compound; case; theory; remark; calculated energy band gap [eV]
(Y, F) co-doped anatase TiO₂ (1 Y_Ti + 1 F_O in 16 f.u.); most stable of the arrangements considered, mechanically free, symmetry Pm; DD-PBE0 on r2SCAN+rVV10 geometries; not checked against measurements; 3.6
stack of α-In2Se3-type In2S3 (fourfold side down), α-In2Se3-type In2S3 (fourfold side up) and α-In2Se3-type In2S3 (fourfold side down) (bottom to top) in AbBcA BaCcB CaAbC stacking; site letters run upward through the stack, cations lowercase and anions uppercase; HSE06 on r2SCAN+rVV10 geometries; not checked against measurements; 1.8